Simulation summary

1. B1 HfC, -3% (110) biaxial strain: r²SCAN volume 11.9 Å³/atom
2. HfZrO4 (space group P-4m2), -0.5% biaxial strain in the (110) plane: MACE-MPA-0 (machine-learned potential) volume 11.4 Å³/atom
3. rhombohedral Co₄SiGe₃ (space group No. 146): r²SCAN (remark: doubtful: it includes the strain energy of another functional's geometry) formation energy -0.12 eV/atom
4. hexagonal GaPd₂ (space group No. 189), using the Ag₂Ga cell parameters: rSCAN density of states within about 0.2 eV of the Fermi level 0.441 states/eV per atom
5. tetragonal Pb₄SSe₃ (space group No. 123), uniaxial strain ∥ [001]: -4.5%: GGA-PBEsol (remark: doubtful) energy relative to the unstrained cell 29.75 meV/atom
6. orthorhombic TaTiO₄ (space group No. 65): PW91+SOC magnetic moment 0.11 μB/atom
7. tetragonal PbSnSr₂O₆ (space group No. 87): SevenNet-0 (machine-learned potential) formation energy -1.98 eV/atom
8. Tl2ClI (space group Amm2), -1.5% uniaxial strain along [100]: DFT-LDA electron effective mass 0.32 m_e